In<sub>3</sub>P<sub>2</sub>As [P3m1, no. 156], -0.75% (0001) biaxial strain / DFT (LDA) / average volume per atom 25.3 Å3/atom
CrTi<sub>2</sub>B<sub>2</sub> [P4/mbm, no. 127] / PET-OMat-S (machine-learned potential) / lowest Γ-point phonon frequency excluding acoustic modes (imaginary reported as negative) 179.9 cm^-1